amorphous form of InGaZnO₄, Zn atom (bonded to 4 O; 3.75 Å from the defect) at an O vacancy holding one H (charge +1; as H on metal; the missing O was bonded to 1 In, 1 Ga and 1 Zn; nearest metals Ga at 1.7 Å, Zn at 2.1 Å, In at 2.3 Å, Zn at 2.8 Å and Zn at 3.0 Å) | LAK on r²SCAN geometries (remark: such values missed their lab check; a learned potential made the glass) | quadrupole coupling C_Q of ⁶⁷Zn: 13.0 MHz